Crystal	Symmetry	Case	Theory	Result
MgMn6Al3As3	P-6m2	-	DFT (LDA)	theoretical energy gap 0.00 eV
(100)-oriented matlockite-type barium hydride chloride surface	-	thickness t = 4.3 Å	HSE06@PBE	conduction band minimum below the vacuum level 1.13 eV
Zr₆CN₃	R3	neutral carbon-on-nitrogen antisite (CN) (site 3 of 3), 30 atoms per supercell, pure elements as reference	MACE-MPA-0 (machine-learned potential)	formation energy 1.71 eV
intermetallic LiPd	P6̄m2	-	DFT-PBE	DOS near E_F (about ±0.4 eV) 0.317 states/eV per atom
HgZnSe2	P3m1	(11-20) surface, 8.5 Å film	DFT-PBE	mean nearest-neighbor separation 2.492 Å; vertical distance between the film's topmost and bottommost nuclei 7.035 Å; minimum interatomic distance 2.413 Å
dipotassium sodium hexafluoroaluminate (K₂NaAlF₆)	Fm3̄m	zinc atom occupying a sodium lattice site (ZnNa), on 1 of 4 sublattice sites	PET-OMat-S (machine-learned potential)	ΔE_sub 4.02 eV
MgHg2S2Se	P3m1	(11-20) surface, 8.5 Å film	HSE06@PBE	theoretical direct gap E_g,dir 2.033 eV
Ge₂Sb₂S₅	P3̄m1	-	rev-vdW-DF2	volume per atom 22.4 Å³/atom